DFT results

Task: estimate the hybrid DFT (HSE06) result for ZrAgGa (C2/m).
Answer: calculated band gap 0.00 eV

Q: What does r2SCAN+SOC give for ZrMo3CN3 (P3m1)?
A: The calculated band gap is 0.00 eV.

Q: What does DD-RSH-CAM give for RbGaGeBr6 (P312) (on the lattice of RbScGeBr6)?
A: The calculated band gap is 4.22 eV.

Q: What does HISS+SOC give for Ge4SnTe5 (R-3m)?
A: The calculated band gap is 0.16 eV.

Task: estimate the DD-RSH-CAM result for CaCdOS (P63mc) (keeping the CaCdOSe lattice).
Answer: calculated band gap 3.43 eV

Task: estimate the DD-RSH-CAM result for tellurium(IV) oxide (TeO2) (P212121).
Answer: calculated band gap 4.88 eV
Experiment gives TeO2 (amorphous) an optical gap of 3.79 eV (bulk glass).

Task: estimate the PBE0 result for Y2GeBr2 (R-3m).
Answer: calculated band gap 1.19 eV

Q: What does HSEsol give for tantalum monoboride (TaB) (Cmcm) (+1.6% (001) biaxial strain)?
A: The calculated band gap is 0.00 eV.
When unstrained TaB (Cmcm) is measured, the band gap is 0 eV (a metal, no gap).